Calculated properties

HSE06 hybrid DFT run on titanium zinc nitride Ti3ZnN (No. 194), (10-10) surface plane, 19.6 Å thick film (remark: doubtful: it includes the strain energy of another functional's geometry) finished: surface energy σ = 2.16 J/m²
HSE06+D3 run on Hf3Zr2S9Te (Cm), sheet, 1 layer finished: mean NN distance = 2.554 Å, thickness t measured between outermost atomic centres = 3.468 Å, unit-cell edge length a = 3.670 Å, unit cell dimension b = 31.74 Å
MACE-MPA-0 (machine-learned potential) run on Zr3Pd2In intermetallic (No. 123) finished: lowest zone-center optical phonon frequency (negative if imaginary) = 56.31 cm-1
r2SCAN meta-GGA run on zirconium tantalum aluminum carbide Zr3Ta2AlC2 (No. 156), (11-20) surface plane, 6.3 Å thick film finished: E_vac − E_F = 3.22 eV
GGA-PBEsol run on GaAlPSb (P2/m), neutral Ga vacancy, 32-atom cell, from the pure elements finished: energy of formation = 0.64 eV
r²SCAN+rVV10 run on scandium lead bismuth oxide ScPb2BiO6 (No. 14) (remark: doubtful) finished: CBM effective mass = 0.55 m_0
r2SCAN meta-GGA run on barium lanthanum silver sulfide BaLaAgS3 (No. 12) finished: unit-cell edge length a = 18.15 Å, unit cell dimension b = 4.214 Å, unit cell dimension c = 8.642 Å
GGA-PBEsol run on Pd5Zn intermetallic (No. 189), (10-10) surface plane, 12.3 Å thick film finished: density of states within about 0.2 eV of the Fermi energy = 1.608 states/eV per atom
RPA@r²SCAN run on barium strontium rhodium hydride BaSrRhH5 (No. 44) finished: energy of mixing ΔE_mix (reference states: Sr2RhH5 and Ba2RhH5, both in space group I4mm) = 12.44 meV/atom
GGA-PBEsol run on In2SeS (P2/m), (100) surface, 18.5 Å film finished: mean NN distance = 2.579 Å, geometric slab thickness excluding atomic radii = 16.68 Å, closest atom–atom distance = 2.462 Å
GGA-PBEsol run on zirconium iridium nitride Zr3IrN (No. 63) finished: density of states within about 0.4 eV of the Fermi energy = 0.621 states/eV per atom
r2SCAN meta-GGA run on Nb2Tl5S4Br9 (C2/m), Pb substituting for Tl (6-fold site), 1 in 10 finished: substitution energy = 1.17 eV